With AM05, we obtain for TlVO3 (Pbcm) a theoretical smallest valence-to-conduction band gap at the same k-point of 2.813 eV. With r²SCAN, we obtain for ordered Ge$_{0.25}$Si$_{0.75}$(11-20) (#160) (15.5 Å film with H-terminated surfaces) a theoretical smallest valence-to-conduction band gap at the same k-point of 1.042 eV.